Simulation summary

At the PBEsol+DMFT level, Mn$_3$NiSn$_8$ [#89] (remark: not the ground state) shows a largest screened d-shell local moment in the paramagnetic phase of 3.405 μB and a largest instantaneous d-shell moment m$_{inst}$ of 3.571 μB.

At the PBEsol+DMFT level, a manganese atom occupying a copper lattice site (site 1 of 3) in Co$_3$AgCu$_3$ [#186] (16.7% Mn-doped) shows a largest screened d-shell local moment in the paramagnetic phase of 1.673 μB and a largest instantaneous d-shell moment m$_{inst}$ of 2.590 μB.

At the PBEsol+DMFT level, an indium atom occupying a zinc lattice site in Cs$_2$MnZnF$_6$ [#225] (1 in every 4 substituted) shows a largest screened d-shell local moment in the paramagnetic phase of 4.925 μB and a largest instantaneous d-shell moment m$_{inst}$ of 4.932 μB.

At the PBEsol+DMFT level, a neutral cobalt antisite on the zirconium site (next to 8 Co and 6 Zr) in Zr$_3$Co$_2$Zn [#123] (24 atoms/cell) shows a largest screened d-shell local moment in the paramagnetic phase of 1.456 μB and a largest instantaneous d-shell moment m$_{inst}$ of 1.833 μB.

According to PBEsol+DMFT, a sheet of MnTa2S6 [C2/m] (2 layers) has a largest screened d-shell local moment in the paramagnetic phase of 1.429 μB, a largest instantaneous d-shell moment m$_{inst}$ of 2.148 μB and a m*/m$_{band}$ of 2.755.

At the PBEsol+DMFT level, Ir$_5$Ni [#6] shows a largest screened d-shell local moment in the paramagnetic phase of 0.169 μB, a largest instantaneous d-shell moment m$_{inst}$ of 1.067 μB and a m*/m$_{band}$ of 1.139.

According to PBEsol+DMFT, Cs2NaFeH6 [P-3m1] has a largest screened d-shell local moment in the paramagnetic phase of 1.147 μB and a largest instantaneous d-shell moment m$_{inst}$ of 1.640 μB.

At the PBEsol+DMFT level, Co$_{12}$Ni$_3$Pd [#187] shows a largest screened d-shell local moment in the paramagnetic phase of 0.824 μB, a largest instantaneous d-shell moment m$_{inst}$ of 1.630 μB and a m*/m$_{band}$ of 2.175.